{"compound": "amorphous SiO2 surface with an OH density of 4.1 nm⁻²", "system": "etch step (*O)2SiF2 + H2O(g) → (*O)SiF2(OH) + *OH (H2O breaking the Si-O back bond), initial Si site coordination: 2 F at 1.58/1.58 Å + 2 O at 1.59/1.61 Å, A_cell = 1.45 nm²", "method": "r²SCAN+rVV10", "remark": "this method missed its lab check on barriers; one patch of a glass that a learned potential made; one site of one small amorphous model; the reference surface relaxed to a lower form; the surface is metastable, as it has a lower form", "activation energy from the adsorbed state [eV]": 1.05, "E_TS relative to the separated reactants [eV]": 0.61, "activation barrier in the reverse direction [eV]": 0.85, "overall barrier height, max(E_j − E_i) for state j after state i [eV]": 1.05}